Relaxed structures from a DFT study of these cases:
- bulk wurtzite AlN; stress-free
- bulk fcc Pt; stress-free
- a shorted capacitor of wurtzite AlN (0001) between Pt(111) electrodes; 8 cation planes thick, fcc Pt strained to fit the film, abrupt single-domain model

They can include metastable forms, forms that only their symmetry keeps from distorting, and reference structures, such as a clean host or a free molecule. Many lattices were held, and may come from another functional. Learned potentials proposed many of the starting structures, and made any amorphous part.

A periodic stack of film and electrode (24 Al, 27 N and 20 Pt atoms), relaxed in r2SCAN+rVV10 with its third lattice vector free:
71
Lattice="0 5.3705 0 -4.651 2.6853 0 1.122 1.4393 33.0573" pbc="T T T"
Al -1.427 2.477 0.03
Al -4.53 7.851 0.031
N -2.976 5.168 1.826
N -1.426 2.478 1.925
N -4.532 7.852 1.926
Al -2.978 3.389 2.457
Al -4.517 6.054 2.46
Al -1.44 6.054 2.466
N -2.978 3.385 4.366
N 0.131 3.372 4.367
N -1.435 6.057 4.371
Al -1.427 2.482 4.93
Al 0.124 5.166 4.93
Al -2.978 5.166 4.953
N -1.428 2.483 6.841
N 0.123 5.167 6.841
N -2.979 5.167 6.853
Al -2.978 3.376 7.416
Al 0.122 3.378 7.417
Al -1.426 6.063 7.413
N -2.977 3.379 9.322
N 0.124 3.378 9.326
N -1.427 6.063 9.32
Al -1.428 2.481 9.889
Al -2.975 5.168 9.895
Al 0.123 5.17 9.89
N -1.427 2.478 11.792
N -2.973 5.168 11.81
N 0.125 5.172 11.793
Al -2.973 3.37 12.371
Al 0.116 3.382 12.357
Al -1.418 6.065 12.377
N -2.969 3.365 14.28
N 0.106 3.388 14.253
N -1.412 6.064 14.293
Al -2.999 5.175 14.797
Al -1.413 2.484 14.87
Al 0.139 5.156 14.869
N -3.035 5.188 16.652
N -1.415 2.468 16.811
N 0.158 5.161 16.809
Al -1.459 6.017 17.249
Al -2.952 3.429 17.282
Al 0.136 3.365 17.446
N -2.425 4.153 19.024
N -1.773 5.281 18.956
N 0.128 3.217 19.396
Pt -1.511 3.091 20.594
Pt -3.819 4.42 20.597
Pt -1.466 5.815 20.83
Pt -3.796 7.162 20.778
Pt -0.609 7.168 23.038
Pt -2.955 8.49 23.02
Pt -0.628 4.46 23.228
Pt -2.947 5.81 23.199
Pt 0.5 2.533 25.534
Pt -1.806 6.55 25.524
Pt -1.834 3.87 25.588
Pt 0.511 5.206 25.603
Pt -0.678 7.24 27.85
Pt -3.061 5.877 27.964
Pt -2.972 8.585 28.022
Pt -0.671 4.585 28.074
Pt -1.834 6.623 30.159
Pt 0.393 2.531 30.476
Pt -1.85 4.047 30.495
Pt 0.571 5.193 30.496
N -3.457 7.532 32.541
N -0.252 7.529 32.518
N -1.856 4.751 32.552
Al -1.855 6.604 32.918

A periodic stack of film and electrode (24 Al, 27 N and 20 Pt atoms), relaxed in r2SCAN+rVV10 with its third lattice vector free:
71
Lattice="0 5.3705 0 -4.651 2.6853 0 -1.3759 -0.1903 34.9544" pbc="T T T"
N -1.542 2.551 1.627
N -3.073 5.274 1.627
N -4.665 7.957 1.627
Al -3.093 3.471 2.187
Al -4.643 6.156 2.19
Al -1.543 6.155 2.233
N -1.542 0.784 4.122
N -3.093 3.469 4.096
N -4.643 6.154 4.097
Al -4.64 2.572 4.685
Al -1.543 2.578 4.686
Al -3.097 5.257 4.685
N -4.643 2.572 6.587
N -1.545 2.576 6.586
N -3.097 5.257 6.586
Al -1.545 0.783 7.162
Al -3.095 3.468 7.167
Al -4.645 6.153 7.167
N -1.547 0.784 9.064
N -3.096 3.469 9.067
N -4.647 6.154 9.067
Al -4.648 2.574 9.644
Al -1.546 2.573 9.646
Al -3.097 5.259 9.646
N -4.646 2.575 11.545
N -1.545 2.576 11.547
N -3.096 5.262 11.548
Al -1.544 0.786 12.126
Al -3.096 3.471 12.125
Al -4.646 6.158 12.13
N -1.543 0.787 14.024
N -3.096 3.471 14.024
N -4.647 6.16 14.034
Al -4.645 2.585 14.613
Al -1.55 2.573 14.607
Al -3.091 5.261 14.602
N -4.644 2.586 16.524
N -1.549 2.573 16.509
N -3.096 5.264 16.497
Al -4.648 6.157 17.081
Al -1.556 0.781 17.161
Al -3.083 3.484 17.156
Pt -2.173 4.667 19.439
Pt -2.205 1.98 19.48
Pt -4.513 3.347 19.494
Pt -4.52 6.015 19.553
Pt -1.38 0.592 21.934
Pt -3.703 1.936 21.954
Pt -1.378 3.274 21.989
Pt -3.695 4.609 21.958
Pt -2.577 5.384 24.32
Pt -2.571 2.703 24.389
Pt -4.903 4.037 24.37
Pt -4.905 6.725 24.38
Pt -1.448 0.756 26.725
Pt -3.769 2.104 26.747
Pt -3.766 4.787 26.74
Pt -1.434 3.435 26.862
Pt -2.857 5.942 29.092
Pt -5.208 4.636 29.239
Pt -5.207 7.267 29.245
Pt -2.839 3.262 29.262
N -4.422 3.266 30.405
N -2.93 6.001 31.658
N -2.924 5.98 32.779
N -2.919 5.968 34.029
N -1.369 3.282 34.149
N -4.47 3.282 34.16
Al -2.919 2.573 34.692
Al -4.63 4.981 34.691
Al -5.861 7.665 34.69
